[CCSD(T)//ωB97X-D3(BJ)] the gas-phase dissociation SiH2Et2 → SiH2Et + C2H5 (remark: not checked against measurements): BDE at 0 K = 3.64 eV